Relaxed structures from a DFT study of the aqueous cleavage of the Si-N bond of SiF2-NH in the ring SiF2NH(SiH2NH)2 (a cluster model of silicon nitride) by water (helped by H3PO4); 3 further explicit waters

They can include metastable forms and fragments. Learned potentials proposed many of the starting structures.

The reactants' complex (2 F, 18 H, 3 N, 8 O, 1 P and 3 Si atoms, singlet), relaxed in B3LYP-D4 in a continuum of water:
35
pbc="F F F"
F -2.141 3.194 -2.368
Si -1.416 2.091 -1.443
F -2.67 1.545 -0.601
N -0.263 2.853 -0.457
Si 1.473 2.667 -0.425
N 1.836 1.181 -1.27
Si 0.961 0.502 -2.626
N -0.713 0.84 -2.324
O -0.982 1.829 2.408
O 0.699 -0.07 2.674
P 0.67 -1.121 1.52
O 1.919 -0.875 0.585
O 1.012 -2.46 2.245
O -0.611 -1.117 0.747
O -0.626 -3.106 -1.156
O -2.847 -0.152 2.024
O 0.925 -4.466 0.632
H -0.56 3.777 -0.123
H 1.954 2.563 0.97
H 2.119 3.836 -1.068
H 2.851 1.091 -1.408
H 1.439 1.095 -3.898
H 1.159 -0.963 -2.676
H -1.365 0.188 -2.767
H -0.823 2.203 1.52
H -1.786 1.261 2.306
H 0.049 0.727 2.572
H 1.834 -0.115 -0.068
H 0.354 -4.084 -0.087
H -0.681 -2.325 -0.554
H -2.108 -0.612 1.56
H -2.988 -0.662 2.836
H -0.094 -2.803 -1.908
H 0.992 -3.292 1.643
H 0.428 -5.22 0.985

The products' complex (2 F, 18 H, 3 N, 8 O, 1 P and 3 Si atoms, singlet), relaxed in B3LYP-D4 in a continuum of water:
35
pbc="F F F"
F 2.397 -2.347 1.61
Si 1.376 -1.937 0.445
F 1.919 -2.797 -0.812
N 1.488 -0.279 0.185
Si 2.58 0.907 0.814
N 1.847 1.58 2.238
Si 0.523 0.969 3.114
N -1.039 1.271 2.19
O -0.095 -2.49 0.773
O -2.196 -1.318 -2.08
P -1.997 -0.152 -1.023
O -1.953 -0.715 0.382
O -3.324 0.719 -1.211
O -0.837 0.73 -1.403
O 0.813 0 -3.509
O -0.076 -2.675 -2.958
O -0.578 3.03 0.035
H 0.728 0.114 -0.397
H 2.797 1.987 -0.173
H 3.864 0.239 1.124
H 2.2 2.488 2.552
H 0.351 1.702 4.38
H 0.547 -0.493 3.283
H -0.931 2.063 1.509
H -0.867 -1.846 0.68
H 0.627 -0.958 -3.495
H -1.352 0.46 1.6
H 0.239 0.337 -2.786
H -4.13 0.314 -0.849
H 0.565 -3.061 -2.337
H -0.672 2.253 -0.571
H -0.321 -3.393 -3.563
H -1.379 -1.84 -2.333
H -1.828 1.503 2.807
H -1.286 3.638 -0.223

An intermediate (2 F, 18 H, 3 N, 8 O, 1 P and 3 Si atoms, singlet), relaxed in B3LYP-D4 in a continuum of water:
35
pbc="F F F"
F 0.58 -0.581 -2.415
Si -0.345 -0.445 -0.991
F -1.672 0.138 -1.891
N 0.28 1.392 -0.853
Si 1.748 1.87 -1.779
N 2.977 0.785 -1.269
Si 2.852 -0.857 -0.785
N 1.239 -1.042 -0.003
O 1.078 -0.268 2.855
O -1.16 -0.17 0.547
P -2.1 -0.873 1.556
O -2.386 -2.309 0.96
O -1.563 -0.924 2.943
O -3.466 -0.09 1.56
O 0.944 2.246 1.818
O -0.883 -2.095 -1.078
O -4.19 0.494 -0.879
H 0.443 1.652 0.145
H 1.395 1.86 -3.209
H 2.129 3.237 -1.365
H 3.883 1.219 -1.081
H 3.893 -1.13 0.228
H 2.911 -1.87 -1.855
H 1.25 -0.643 0.954
H 0.142 -0.548 3.013
H 1.586 -0.547 3.631
H 1.067 1.38 2.277
H -0.517 1.973 -1.141
H 1.068 -2.043 0.153
H -1.871 -2.42 0.087
H 1.823 2.652 1.803
H -3.334 0.36 -1.34
H -1.183 -2.376 -1.954
H -3.818 0.12 0.632
H -4.798 -0.15 -1.274

An intermediate (2 F, 18 H, 3 N, 8 O, 1 P and 3 Si atoms, singlet), relaxed in B3LYP-D4 in a continuum of water:
35
pbc="F F F"
F -2.479 0.145 0.849
Si -1.567 0.894 -0.281
F -2.915 1.685 -0.892
N -0.678 2.336 0.129
Si 1.044 2.35 -0.187
N 1.505 1.267 -1.486
Si 0.562 -0.062 -2.138
N -1.138 0.096 -1.764
O -0.669 2.228 2.963
O 0.312 -0.11 2.991
P 0.327 -0.914 1.665
O 1.749 -1.495 1.44
O -0.61 -2.122 1.897
O -0.066 -0.05 0.477
O -2.187 -2.552 -1.801
O 3.436 -0.298 -0.04
O -0.808 -3.844 0.084
H -1.148 3.192 -0.175
H 1.786 2.014 1.046
H 1.415 3.724 -0.602
H 2.018 1.76 -2.223
H 0.701 -0.004 -3.613
H 1.084 -1.361 -1.669
H -1.687 0.436 -2.556
H -0.752 2.397 1.986
H -1.576 2.249 3.308
H -0.109 0.84 3.002
H 2.434 -0.966 0.874
H -1.317 -3.398 -0.651
H -1.856 -1.618 -1.765
H 2.884 0.307 -0.6
H 4.036 0.284 0.454
H -3.126 -2.497 -1.566
H -0.662 -2.842 1.136
H 0.058 -4.068 -0.293

An intermediate (2 F, 18 H, 3 N, 8 O, 1 P and 3 Si atoms, singlet), relaxed in B3LYP-D4 in a continuum of water:
35
pbc="F F F"
F -2.649 -0.356 1.064
Si -2.073 0.165 -0.369
F -3.556 0.855 -0.733
N -1.261 1.826 -0.407
Si 0.364 1.847 -1.268
N 0.329 0.707 -2.542
Si -0.45 -0.848 -2.65
N -1.98 -0.8 -1.797
O -0.715 2.13 2.336
O 0.461 -0.373 2.455
P 0.308 -1.185 1.208
O 1.674 -1.654 0.601
O -0.474 -2.511 1.502
O -0.429 -0.425 0.072
O 2.73 1.124 2.854
O 3.632 0.017 0.554
O -1.933 -3.406 -0.453
H -1.898 2.538 -0.784
H 1.357 1.638 -0.205
H 0.492 3.202 -1.84
H 0.599 1.099 -3.446
H -0.741 -1.084 -4.083
H 0.398 -1.941 -2.141
H -2.788 -0.71 -2.416
H -1.082 2.092 0.599
H -0.274 1.256 2.46
H -0.027 2.786 2.524
H 2.431 -0.967 0.544
H 1.912 0.573 2.797
H -2.041 -2.614 -1.032
H 3.549 0.665 -0.163
H 3.427 0.519 1.387
H 3.195 0.812 3.645
H -1.003 -2.911 0.73
H -1.482 -4.065 -1.004

An intermediate (2 F, 18 H, 3 N, 8 O, 1 P and 3 Si atoms, singlet), relaxed in B3LYP-D4 in a continuum of water:
35
pbc="F F F"
F -1.911 -0.17 -1.263
Si -0.217 -0.382 -1.375
F -0.323 -0.023 -3.023
N -0.028 1.544 -0.985
Si 1.642 2.226 -0.978
N 2.604 1.244 0.063
Si 2.756 -0.46 -0.362
N 1.521 -0.733 -1.508
O 1.739 1.217 2.819
O -0.137 -0.695 0.373
P -0.999 -0.554 1.649
O -2.102 -1.549 1.766
O -0.012 -0.678 2.86
O -1.505 0.945 1.731
O -2.575 -3.132 -0.325
O -0.646 -2.185 -1.725
O -3.544 1.462 0.194
H -0.486 1.732 -0.083
H 2.041 2.252 -2.4
H 1.582 3.599 -0.437
H 3.418 1.712 0.47
H 2.673 -1.267 0.876
H 4.073 -0.718 -0.999
H 1.988 1.257 1.864
H 0.712 0.039 2.888
H 2.564 1.012 3.287
H -1.417 -2.603 -1.19
H -0.595 2.048 -1.679
H 1.85 -0.824 -2.468
H -2.446 -2.6 0.508
H -2.433 -4.057 -0.072
H -3.186 0.901 -0.523
H 0.132 -2.759 -1.624
H -2.351 1.157 1.218
H -4.38 1.043 0.454

An intermediate (2 F, 18 H, 3 N, 8 O, 1 P and 3 Si atoms, singlet), relaxed in B3LYP-D4 in a continuum of water:
35
pbc="F F F"
F -0.901 -0.214 -3.099
Si 0.307 -0.239 -1.955
F 1.453 -0.22 -3.113
N -0.209 1.432 -1.37
Si 0.771 2.859 -1.956
N 2.332 2.559 -1.322
Si 3.136 1.083 -0.955
N 1.809 -0.101 -0.661
O 0.742 -2.509 1.009
O -2.34 0.623 1.396
P -0.943 0.494 2.141
O -0.73 -0.919 2.627
O 0.161 1.085 1.302
O -1.121 1.497 3.381
O -2.639 -2.829 2.176
O -0.273 -1.575 -1.229
O -2.874 -1.399 -0.167
H -0.184 1.429 -0.308
H 0.642 2.813 -3.425
H 0.18 4.082 -1.386
H 2.87 3.401 -1.098
H 3.929 1.239 0.28
H 3.96 0.517 -2.039
H 1.378 0.097 0.265
H 0.232 -1.958 1.659
H 0.464 -3.423 1.172
H -2.555 -0.137 0.757
H -1.194 1.572 -1.634
H 2.219 -1.04 -0.578
H -1.942 -2.17 2.421
H -2.181 -3.682 2.146
H -2.028 -1.537 -0.644
H 0.15 -1.962 -0.404
H -1.761 1.194 4.048
H -2.86 -2.065 0.561

An intermediate (2 F, 18 H, 3 N, 8 O, 1 P and 3 Si atoms, singlet), relaxed in B3LYP-D4 in a continuum of water:
35
pbc="F F F"
F -0.355 -1.37 -3.332
Si 0.091 -0.091 -2.328
F 0.343 0.867 -3.639
N 0.577 1.591 -1.279
Si 2.293 2.073 -1.161
N 2.94 0.846 -0.138
Si 2.587 -0.846 -0.386
N 1.407 -0.966 -1.639
O 1.893 1.539 2.517
O -1.32 1.032 0.824
P -1.299 0.073 1.97
O -0.826 -1.369 1.541
O -0.355 0.482 3.137
O -2.686 -0.071 2.689
O -2.322 -2.253 -0.44
O -1.429 -0.029 -1.659
O -4.366 -1.356 1.185
H 0.158 1.511 -0.335
H 2.821 2.116 -2.54
H 2.425 3.398 -0.52
H 3.865 1.038 0.258
H 2.134 -1.428 0.9
H 3.801 -1.585 -0.813
H 2.219 1.265 1.628
H 0.549 0.889 2.871
H 2.59 1.271 3.137
H -2.056 -1.551 -1.086
H 0.031 2.33 -1.738
H 1.457 -1.892 -2.07
H -1.352 -1.787 0.79
H -2.179 -3.109 -0.872
H -4.97 -0.78 0.69
H -1.514 0.44 -0.794
H -3.397 -0.537 2.124
H -3.756 -1.739 0.51

An intermediate (2 F, 18 H, 3 N, 8 O, 1 P and 3 Si atoms, singlet), relaxed in B3LYP-D4 in a continuum of water:
35
pbc="F F F"
F 2.455 1.526 0.968
Si 1.399 0.208 0.903
F 0.22 -1.093 0.784
N 1.746 -0.293 2.518
Si 0.538 -0.91 3.59
N -0.884 0.065 3.317
Si -0.871 1.564 2.506
N -0.055 1.378 0.862
O 0.765 -2.171 -2.099
O -2.311 -1.412 0.215
P -2.568 -0.878 -1.252
O -1.854 -1.839 -2.274
O -1.798 0.491 -1.291
O -4.017 -0.813 -1.527
O 2 1.594 -2.579
O -0.537 1.175 -3.368
O 2.047 -0.25 -0.553
H 2.537 0.169 2.965
H 1.077 -0.755 4.965
H 0.162 -2.328 3.393
H -1.797 -0.373 3.451
H -0.023 2.584 3.149
H -2.241 2.038 2.247
H 0.261 2.306 0.549
H 0.947 -3.075 -1.792
H 1.159 -2.123 -2.985
H -1.366 -1.344 0.506
H -0.857 -1.947 -2.191
H -0.743 1.065 0.149
H 2.668 1.362 -3.242
H 0.412 1.357 -3.119
H -0.877 2.006 -3.737
H -1.307 0.769 -2.165
H 2.12 0.94 -1.848
H 1.596 -0.994 -1.013

An intermediate (2 F, 18 H, 3 N, 8 O, 1 P and 3 Si atoms, singlet), relaxed in B3LYP-D4 in a continuum of water:
35
pbc="F F F"
F -0.772 -0.259 -2.94
Si -0.05 0.363 -1.561
F 1.139 1.141 -2.446
N 0.751 1.15 0.041
Si -0.273 1.3 1.525
N -1.725 2.092 1.057
Si -2.522 2.084 -0.462
N -1.205 1.922 -1.701
O 3.521 -1.03 -0.979
O -2.863 -2.172 -1.21
P -1.771 -1.825 -0.256
O -0.555 -2.733 -0.194
O -2.336 -1.768 1.249
O -1.232 -0.353 -0.499
O 2.699 -0.535 1.525
O 1.012 -1.097 -1.436
O 1.116 -2.695 1.958
H 1.153 2.063 -0.204
H 0.447 2.189 2.462
H -0.391 -0.042 2.103
H -2.012 2.851 1.678
H -3.508 1.028 -0.732
H -3.144 3.411 -0.658
H -1.615 1.876 -2.642
H 1.568 0.583 0.326
H 3.427 -0.815 -0.015
H 2.029 -1.054 -1.308
H 0.469 -2.712 1.208
H -3.214 -1.357 1.318
H 0.595 -1.869 -0.935
H 0.572 -2.595 2.754
H 3.959 -0.263 -1.38
H 3.226 -0.335 2.312
H -0.639 2.781 -1.714
H 2.14 -1.325 1.755

An intermediate (2 F, 18 H, 3 N, 8 O, 1 P and 3 Si atoms, singlet), relaxed in B3LYP-D4 in a continuum of water:
35
pbc="F F F"
F 0.616 -1.883 -1.321
Si 0.365 -0.241 -1.127
F 1.234 0.135 -2.53
N 0.146 1.648 -0.786
Si 1.242 2.777 -1.684
N 2.839 2.278 -1.3
Si 3.433 0.709 -0.938
N 2.05 -0.137 -0.136
O -2.135 -2.986 3.03
O -0.429 -0.663 0.552
P -0.526 0.07 2.031
O -0.344 -0.965 3.094
O 0.461 1.196 1.961
O -2.025 0.575 2.05
O -1.858 -2.662 0.407
O -1.18 -0.242 -1.862
O -3.175 0.736 -0.278
H 0.246 1.815 0.237
H 0.838 2.723 -3.099
H 1.024 4.134 -1.141
H 3.484 3.041 -1.082
H 4.528 0.832 0.047
H 3.856 -0.137 -2.067
H 1.866 0.315 0.777
H -1.461 -2.269 3.174
H -1.749 -3.787 3.416
H -1.051 -1.563 0.467
H -0.828 1.891 -1.001
H 2.308 -1.104 0.095
H -1.376 -3.4 0.001
H -2.014 -2.921 1.362
H -2.534 0.311 -0.904
H -1.41 -1.073 -2.299
H -2.478 0.676 1.144
H -3.964 0.172 -0.29
